DFT results

SCAN+rVV10 run on trigonal TiPdTe4 (space group No. 164), substitutional lead on the titanium site (PbTi), 1 out of 4 finished: density of states within about 0.4 eV of the Fermi energy = 0.410 states/eV per atom